DFT results

We ran DFT-r2SCAN on Co6FeGa3 in P21/m, #11 (+3% [100] uniaxial strain, lateral dimensions fixed) and found that its magnetic moment per atom is 1.14 μ_B/atom.
We ran PET-OMat-S (machine-learned potential) on InO4Sn in I-4m2, #119 (biaxial ε∥ = -3.6%, (110) plane) and found that its cell volume per atom is 14.7 A^3/atom.